Computed values

Formula  Symmetry  Method  Result
Ba2AuSb2Cl  Pm  r2SCAN+rVV10  volume per atom 32.2 Å3/atom
KMg2In4  P4/mmm  DFT (r2SCAN)  formation energy per atom -0.14 eV per atom